DFT results

PET-MAD-S 1.6+D3(BJ) (machine-learned potential) run on WSTe (P-6m2), at 6 GPa finished: cell volume per atom = 19.4 Å³ per atom
GGA-PBE run on Au1 In5 S8 (F-43m) finished: isotropic shear modulus μ (Hill approximation) = 18.63 GPa, modulus of elasticity (Hill average) = 50.86 GPa, C11 = 74.80 GPa, C12 = 56.69 GPa, C44 = 30.09 GPa, isotropic Poisson ratio (VRH) = 0.365